Simulation summary

Crystal; Space group; Case; Method; Remark; Work function [eV]
In2Pd3Sb; -; slab model of the (110) surface, about 12 Å thick (on the ordered crystal's own axes), with Cd for the outermost In; DFT-r2SCAN; -; 4.51
Ru2Ta(001) slab; I4_1/amd; 6.0 Å film; r²SCAN+SOC; -; 4.95
Bi2Ti6N(0001) slab; P-3m1; 4.8 Å film; DFT-PBEsol; -; 4.05
CrSi2-type NbGe2(0001) slab; -; 6.8 Å film; HSE12; -; 4.35
W3Ta4Ti4(110) slab; C2/m; 8.9 Å film; DFT-HSE06; -; 4.35
NiS2; -; (100) film, about 9 Å thick, with O for the outermost S; SOGGA; -; 5.34
CaNiAl; Pbcm; (010) surface, 3.7 Å film; vdW-DF2; doubtful; 2.88
MnTiBa2Se6(10-10) slab; P-3m1; 6.0 Å film; DFT-PBEsol; not the ground state; 3.98